DFT results

crystal; symmetry; method; energy of formation [eV per atom]
ordered In0.6Ga0.4Bi; No. 160; GGA-PBEsol; 0.07
Mo3Co; No. 223; GGA-PBEsol; 0.05